Calculated properties

crystal	space group	method	result
GaAuCu₂Te₄	I4̄2m	r2SCAN+rVV10	bulk modulus 62 GPa
AmCe₅N₆	C2/m	r²SCAN	mean Bader basin volume (Ce) 17.9 Å³; mean Bader basin volume (Am) 19.4 Å³; mean Bader basin volume (N) 14.4 Å³